Calculated properties

Calculations on a neutral N vacancy (next to 1 Ga and 3 In) in InGaAlN3 (space group P63mc) (48-atom cell) with r2SCAN+D3(BJ) yield a calculated largest gap near E$_{F}$ of 1.423 eV and a calculated HOMO-LUMO energy gap ΔE$_{HL}$ of 0.000 eV.
Calculations on Li substituting for Mg (Li$_\text{Mg}$) in MgCa$_{3}$O$_{4}$ (space group Pmmm) (site fraction 1/4) with r²SCAN yield a unit-cell edge length a of 3.305 Å, a unit-cell edge length b of 4.717 Å, a c-axis lattice parameter of 6.593 Å, an average nearest-neighbor distance at the 6-coordinate dopant site of 2.422 Å and a ΔV$_{atom}$/V$_{atom}$ of 0.799 %.
Calculations on a neutral Cd-site vacancy (V$_\text{Cd}$) in CdI$_{3}$ (space group C2) (in the cadmium-rich limit, using a cell of 32 atoms) with HSE06 (remark: doubtful: it includes the strain energy of another functional's geometry) yield a defect formation energy of 3.42 eV.
With r2SCAN+rVV10, we obtain for a neutral Hf antisite on the Zr site (Hf$_\text{Zr}$) in Bi$_{2}$GaZr$_{3}$Hf$_{3}$ (space group P-62m) (27-atom cell, μ$_{i}$ = μ$_{i}$(pure element)) a defect formation energy of 0.45 eV.
Calculations on ordered Hf$_{0.5}$Zr$_{1.5}$MoSi$_{2}$ (space group Amm2) with PBEsol yield a formation energy from the elements of -0.86 eV atom⁻¹.
Calculations on Sn3Ge5Si4 (space group Pm) with HSE06 yield a formation energy from the elements of 0.09 eV atom⁻¹.
Calculations on the (010) face of WYO$_{4}$ (space group C2/c) (5.5 Å slab) with PBEsol (remark: doubtful: the cell's symmetry or starting geometry may have kept it from a lower structure) yield an electron work function of 3.38 eV.
Calculations on Cd substituting for Au (Cd$_\text{Au}$) (site 1 of 2) in InAu$_{4}$Sb (space group P2/c) (site fraction 1/16) with PET-OMat-S (machine-learned potential) yield a substitution energy of -0.08 eV.